Simulation summary

| Compound | Case | Functional | Remark | Result |
|---|---|---|---|---|
| step in which adsorbed TiNI3 and adsorbed H react to give adsorbed TiNI2 and adsorbed HI on N/Ti-terminated TiN(100) | - | r2SCAN+rVV10//rev-vdW-DF2 | this method puts whole depositions too far uphill | reaction energy (each species adsorbed separately) 1.67 eV |
| bond scission of adsorbed CH2CHCHCH2O that gives CH2CHCHCH2* and O* on ruthenium (0001) | - | optB88-vdW//rev-vdW-DF2 | not checked against measurements | reaction energy (each species adsorbed separately) -0.89 eV |
| elementary step Al(N(CH3)2)3* + TiI4* → Al(N(CH3)2)3I* + TiI3* on γ-TiAl(110) with Al termination | - | RPBE//rev-vdW-DF2 | this method puts whole depositions too far uphill; may include the slab's own magnetism; an adsorbed state has a lower form, perhaps behind a barrier | reaction energy (each species adsorbed separately) -0.75 eV |
| elementary step CHNH2* → CHNH* + H* on β-Mo2N(001) (Mo/N termination) | - | rev-vdW-DF2 | not checked against measurements | reaction energy (each species adsorbed separately) -0.64 eV |
| Cu (111), bare | reaction RuO4 → RuO3* + O* at a full inhibitor layer of benzotriazole (bound by benzotriazole → C6H4N3* + ½ H2; 4.7 per nm²), less one molecule per cell,, A = 1.48 nm² per cell | optB88-vdW//r2SCAN+rVV10 | not checked against measurements; the inhibitors move aside, over an unknown barrier | reaction energy (from the separated reactants to the adsorbed products) -1.42 eV |
| Si0.5Ge0.5(100)-(2×1) surface, each dimer atom capped by one Cl | etch step (*Si)2GeCl2 → the surface without it + GeCl2(g) (GeCl2 leaving; once the site has reacted with 1 Cl2), four-coordinate germanium site, initial bond distances 2.14 and 2.24 Å to chlorine, 2.37 and 2.46 Å to silicon, 1.22 nm² cell | r2SCAN+rVV10 | this method missed its lab check on desorption; includes the strain of a crowded layer; one random arrangement of the alloy | reaction energy (to the separated products) 1.12 eV; desorption energy of the gaseous product 0.32 eV |
| Mo(110), with half a layer of O in threefold hollows (2×1) | reaction Ru(dmbd)(CO)3 → Ru(dmbd)(CO)2* + CO* (Ru(dmbd)(CO)3 = tricarbonyl(2,3-dimethylbutadiene)ruthenium), 1.12 nm² cell | r2SCAN+rVV10 | not checked against measurements; the product is barely a minimum | reaction energy (from the separated reactants to the adsorbed products) -2.13 eV |
| the reaction CHCHC* → CHCC* + H* on Si-terminated C49-TiSi2(021) (axes a < c < b) | - | optB88-vdW//rev-vdW-DF2 | not checked against measurements | reaction energy (each species adsorbed separately) 0.44 eV |
| a-SiO2 with an OH site density of 4.1 sites/nm² | reaction O-H* + Ru(EtCp)(dmpd) → O-Ru(EtCp)* + Hdmpd (Ru(EtCp)(dmpd) = (2,4-dimethylpentadienyl)(ethylcyclopentadienyl)ruthenium) at a full inhibitor layer of (dimethylamino)trimethylsilane (bound by SiMe3(NMe2) + H* → SiC3H9* + C2H7N; 2.8 per nm²), A = 1.45 nm² per cell | HSE06-D3(BJ)//r2SCAN+rVV10 | not checked against measurements; one patch of a glass that a learned potential made; the slab has a lower form | reaction energy (from the separated reactants to the adsorbed products) 1.76 eV; reaction energy (from the separated reactants to the separated products) 1.43 eV |
| bond scission of adsorbed CH3NCH that gives CH2NCH* and H* on iridium (111) | - | optB88-vdW//rev-vdW-DF2 | not checked against measurements | reaction energy (each species adsorbed separately) 0.26 eV |
| the reaction Si2Cl6* → SiCl2SiCl3* + Cl* on Si-terminated IrSi(011) (axes b < a < c) | - | RPBE//rev-vdW-DF2 | not checked against measurements | reaction energy (each species adsorbed separately) -1.20 eV |
| Si(100)-(2×1), with one H on each dimer atom | reaction PH3 → PH2* + H* (opening one of the surface's Si-Si bonds), 1.18 nm² cell | rev-vdW-DF2//r2SCAN+rVV10 | not checked against measurements | reaction energy (from the separated reactants to the adsorbed products) -0.30 eV |